Simulation summary

According to r²SCAN+U, monoclinic NpCoBaO5 (C2/c, monoclinic) has a volume of 16 Å³/atom.

At the r²SCAN+U+rVV10 level, orthorhombic CuRb2I2Cl2 (Cmce, orthorhombic) shows a quadrupole coupling size (Cu) of 42.3 MHz, a highest NQR line (Cu) of 21.4 MHz, a field gradient Vzz (I) of 40.0 ×10²¹ V/m², a field gradient's asymmetry (I) of 0.16, a quadrupole coupling size (I) of 666 MHz and a highest NQR line (I) of 199 MHz.